* Mg₂AgInTe₄ (I4̄2m), Si incorporated on the In sublattice (Si_{In}), 1 in every 4 substituted: hybrid DFT (HSE06) theoretical widest band gap in the vicinity of the Fermi level 1.352 eV, theoretical electronic gap between occupied and empty levels 0.000 eV
* Hg₂Zn₃Se₅ (Cm), Fe incorporated on the Zn sublattice (Fe_{Zn}) (site 1 of 3), 1 in every 9 substituted: BEEF-vdW substitutional energy 1.37 eV
* CdHg4Se2Te3 (R3m): DFT (PBEsol) bulk modulus K 45 GPa
* V₂O₅ (C2/m), nanosheet, thickness 1 layer: r²SCAN+D3(BJ) electron affinity 6.73 eV; vs measured: V2O5 (Pmmn): electron affinity 6.46 eV